Calculated properties

Compound; Symmetry; Case; Functional; Remark; E_surf [J/m^2]
BiS2; C2/m; (31-2) surface; r²SCAN+D4; -; 0.42
Y3BiS6 (yttrium bismuth sulfide); P2_1/m, monoclinic; (20-1) face; r²SCAN; may be polar; 0.55
LaPt5Ge2; I4/mmm; (112) surface; r²SCAN; -; 0.44
(01-12)-oriented ZnSn(BO3)2 surface; R-3, rhombohedral; -; r²SCAN+rVV10; -; 1.22
(001)-oriented NbWSeS3 surface; Pm, monoclinic; -; r²SCAN+D4; -; 0.17
(100)-oriented intermetallic MnFe4Ga surface; P-1, triclinic; -; r²SCAN; -; 2.00
TlAgZn2S4 (thallium silver zinc sulfide); I-42m, tetragonal; (110) face; r²SCAN; -; 0.43
(112)-oriented Ba3SiO5 surface; I4/mcm, tetragonal; -; r²SCAN+rVV10; may be polar; 1.65
KGaTe2 (potassium gallium telluride); I-42d, tetragonal; (101) face; r²SCAN+rVV10; -; 0.34
FeSi2; P4/mmm; (110) surface; r²SCAN; -; 1.77
(10-10)-oriented intermetallic WRu3 surface; P6_3/mmc, hexagonal; -; r²SCAN; -; 2.73
CdGa2Se2S2; C2; (11-1) surface; r²SCAN; -; 0.50
CaNi2Zn3; P6/mmm; (20-21) surface, no spin; r²SCAN; -; 1.38
(010)-oriented intermetallic Mg7Tl5 surface; Cmmm, orthorhombic; -; r²SCAN+rVV10; -; 0.67
Pb7In16SnO40 (lead indium tin oxide); Fmm2, orthorhombic; (011) face; r²SCAN; -; 1.00
ScTe2; Pnma; (100) surface; r²SCAN+rVV10; perhaps lowered by a distortion; 0.46